TiVW2 [Fm-3m]; DFT (r2SCAN); density: 12.84 g/cm³; energy above competing phases: 111 meV/atom; cohesive energy: 6.28 eV/atom; states at Fermi level: 1.14 per eV per atom
Co10Ge3O16 [R-3m]; r2SCAN+U; magnetic moment: 0.41 μB per atom
orthorhombic magnesium selenate [#62]; the RPA on formation and cohesion (on r2SCAN's orbitals); cohesive energy by the RPA: 3.92 eV per atom; formation energy by the RPA: -1.66 eV per atom; vs measured: MgSeO4 (phase not stated): formation enthalpy -1.673 eV/atom (298 K)
cubic Pt2Sc2O7 [#227]; the RPA on the bulk modulus (on r2SCAN's orbitals); bulk modulus by the RPA: 229 GPa
tetragonal FeTiSbO6 [#102]; spin-polarised G0W0@r2SCAN (with r2SCAN+U's spin-orbit coupling added); splitting of the conduction edge between the spins by G0W0 from r2SCAN with spin-orbit coupling: 0.00 eV; band gap by G0W0 from r2SCAN with spin-orbit coupling: 3.26 eV; margin from the conduction edge up to the lowest empty d level by G0W0 from r2SCAN with spin-orbit coupling: 0.00 eV
orthorhombic Sc3Ir4Ga [#47]; DFT (r2SCAN); magnetic moment: 0.00 μB per atom
delafossite YCuO2 [R-3m]; DFT (r2SCAN); bulk modulus: 128 GPa
monoclinic Fe3CoB4 [#6]; r2SCAN+DMFT at 600 K with a fixed double counting; magnetic ions' share of the states at the poorer edge of the gap by DMFT, taken as 0 if there is no gap or a wide band sets it: 0.00 %